r2SCAN run on hexagonal Al1 N2 Sc3 (space group P6_3/mmc, #194) finished: ε1 at 633 nm = -0.63, dielectric loss factor ε″ at 633 nm wavelength = 16
r²SCAN+rVV10 run on tetragonal Bi2 Sn1 Y4 (space group I-42d, #122) finished: density of states at the Fermi level with spin-orbit coupling = 0.41 per eV per atom
r2SCAN run on trigonal Al1 Ge2 In1 Sr1 (space group P3m1, #156) finished: ρ × λ (worst axis) = 282 ×10⁻¹⁶ Ω m²
r2SCAN run on monoclinic Ir2 Pt2 Rh4 W1 (space group C2/m, #12) finished: NN Rh–Ir separation = 2.64 angstrom, NN W–Ir separation = 2.67 angstrom, NN Ir–Pt separation = 2.70 angstrom
r²SCAN+U run on monoclinic Cr1 Li4 O6 Sn1 (space group C2, #5) finished: [101]-direction electron mass = 5.7 m₀, electron effective mass along b = 26 m₀, [10−1]-direction electron mass = 37 m₀
r²SCAN+rVV10 run on triclinic C16H36N4NiO4P2S4 (space group P-1, #2) finished: average Bader volume per N atom = 15.3 Å^3, average Bader volume per H atom = 6.8 Å^3, average Bader volume per Ni atom = 15.0 Å^3, average Bader volume per C atom = 8.6 Å^3, average Bader volume per P atom = 4.4 Å^3, average Bader volume per O atom = 14.5 Å^3
r²SCAN+rVV10 run on trigonal Cd1 Cl6 Er1 Tl1 (space group P-31c, #163) finished: NN Er–Cl separation = 2.61 angstrom, NN Cd–Cl separation = 2.63 angstrom, NN Tl–Cl separation = 3.16 angstrom
r2SCAN run on LaAu10Bi (space group Pmmm) finished: size of the Bi NMR quadrupolar coupling CQ = 256 MHz, highest-frequency Bi NQR line = 42.6 MHz
r2SCAN run on orthorhombic Ga3 Y2 Zn1 (space group Pmm2, #25) finished: yttrium 4d density of states at the Fermi energy per eV per yttrium atom = 0.93, zinc 3d density of states at the Fermi energy per eV per zinc atom = 0.017, gallium 4s density of states at the Fermi energy per eV per gallium atom = 0.012, gallium 4p density of states at the Fermi energy per eV per gallium atom = 0.27
r2SCAN run on WC-type CrC finished: atomic volume = 8.2 Å3/atom
r2SCAN run on orthorhombic P2 Pd4 Sr1 (space group Cmmm, #65) finished: ΔHf = -0.75 eV/atom
r²SCAN+rVV10 run on monoclinic La4 N1 S1 Se2 (space group P2/m, #10) finished: ΔHf = -2.12 eV/atom
r2SCAN run on tetragonal Ga2 Ge1 Sr5 (space group I4/mcm, #140) finished: Ge 4p electron count per atom (filled states) = 4.2, germanium 4p band centre (filled states only, Fermi level at zero) = -1.22 eV
r²SCAN+rVV10 run on monoclinic Bi4 Ca1 Sr1 (space group Pm, #6) finished: elastic modulus c46 = 0.2 GPa
r2SCAN run on monoclinic Ni2 Pd2 Pt5 (space group C2/m, #12) finished: average Bader volume per Ni atom = 10.2 Å^3, average Bader volume per Pd atom = 14.2 Å^3, average Bader volume per Pt atom = 16.1 Å^3
r²SCAN+U run on trigonal Cr1 Cs2 N5 O15 (space group P3_221, #154) finished: me* along c = 4.6 m₀